DFT results

S substituting for Al at the Σ5 (310)[001] symmetric tilt grain boundary in CsCl-type RuAl, 3.55 solute atoms per nm² / r²SCAN / shortest S–Ru interatomic distance: 2.31 angstrom / shortest S–Al interatomic distance: 2.50 angstrom / Bader charge of the S solute: -0.87 e / change in grain boundary normal expansion with respect to the clean boundary: 0.03 angstrom